First-principles data

formula, symmetry, case, method, remark, result
K₂B₂ZrO₆, R-3m, "Cs_K defect, 1 of 8 replaced", SevenNet-l3i5 (machine-learned potential), -, substitution energy 0.56 eV
Ra2YOsO6, I4/mmm, "neutral Y-on-Ra antisite defect, 40-atom host supercell, chemical potentials taken from the elemental phases", r2SCAN+rVV10, not the ground state, formation energy 0.85 eV
BaCuAuP4, Fdd2, -, r2SCAN meta-GGA, -, hole mass (harmonic mean over directions) 0.316 m_e; energy of mixing from BaAu2P4 and BaCu2P4 in the Fddd structure -2.070 meV/atom
Ba₃YHf₂O₉, P-3m1, -, HSE06 hybrid DFT, -, density of states within about 0.4 eV of the Fermi level 0.517 states/eV per atom